| crystal | space group | case | functional | result |
|---|---|---|---|---|
| trigonal GeSn | P3m1 | substitutional Bi on the Ge site (next to 4 Ge), sublattice concentration 1/12 | DFT (PBE) | density of states N(E) averaged over approximately E<sub>F</sub> ± 0.4 eV 0.190 states/eV per atom |
| Si4Sn3Ge | P-43m | - | DFT (PBEsol) | density of states N(E) averaged over approximately E<sub>F</sub> ± 0.4 eV 0.047 states/eV per atom; modulus of rigidity (Hill average) 40.73 GPa; Young's modulus (Voigt–Reuss–Hill average) 101.1 GPa; highest Γ-point phonon frequency of the simulation cell 356.4 cm-1; energy of mixing ΔE<sub>mix</sub> (reference states: SiSn and SiGe, both in space group F-43m) 23.20 meV/atom; VRH Poisson's ratio 0.241 |
| monoclinic Ni<sub>4</sub>Pd | C2/m | - | DFT (PBE) | density of states N(E) averaged over approximately E<sub>F</sub> ± 0.4 eV 1.530 states/eV per atom; near-E<sub>F</sub> spin polarization -66.33 %; maximum site-projected spin moment 0.749 μB |
| rhombohedral Hg<sub>2</sub>STe | R3m | substitutional Au on the Hg site (next to 3 S and 1 Te), sublattice concentration 1/14 | PBE+D3(BJ) | density of states N(E) averaged over approximately E<sub>F</sub> ± 0.4 eV 0.158 states/eV per atom |
| trigonal NaO<sub>3</sub>Ti<sub>2</sub> | P-3m1 | substitutional F on the O site (6-fold site), 16.7% F doping | DFT (PBE) | density of states N(E) averaged over approximately E<sub>F</sub> ± 0.4 eV 0.618 states/eV per atom |
| TiNbCN | P3m1 | - | DFT (PBE) | density of states N(E) averaged over approximately E<sub>F</sub> ± 0.4 eV 0.642 states/eV per atom |
| cubic Co<sub>4</sub>NbTi | F-43m | - | DFT (PBE) | density of states N(E) averaged over approximately E<sub>F</sub> ± 0.4 eV 1.527 states/eV per atom; near-E<sub>F</sub> spin polarization -11.28 %; maximum site-projected spin moment 0.431 μB |
| delta-NW | P-6m2 | substitutional Mo on the W site, sublattice concentration 1/18 | DFT (PBEsol) | density of states N(E) averaged over approximately E<sub>F</sub> ± 0.4 eV 0.507 states/eV per atom |
| orthorhombic NbO<sub>8</sub>TaV<sub>2</sub> | Immm | - | DFT (PBE) | density of states N(E) averaged over approximately E<sub>F</sub> ± 0.4 eV 0.515 states/eV per atom; near-E<sub>F</sub> spin polarization 87.53 %; maximum site-projected spin moment 1.675 μB; energy of mixing ΔE<sub>mix</sub> (reference states: VNbO<sub>4</sub> and VTaO<sub>4</sub>, both in space group Cmmm) -0.216 meV/atom |
| rhombohedral H<sub>4</sub>LaSc | R-3m | - | DFT-LDA | density of states N(E) averaged over approximately E<sub>F</sub> ± 0.4 eV 0.300 states/eV per atom |
| AgAu | P4/mmm | - | DFT (PBE) | density of states N(E) averaged over approximately E<sub>F</sub> ± 0.4 eV 0.270 states/eV per atom; modulus of rigidity (Hill average) 29.90 GPa; Young's modulus (Voigt–Reuss–Hill average) 82.83 GPa |
| cubic PtZn<sub>2</sub> | Fm-3m | neutral interstitial N, 24 atoms/cell | DFT (PBE) | density of states N(E) averaged over approximately E<sub>F</sub> ± 0.4 eV 0.303 states/eV per atom |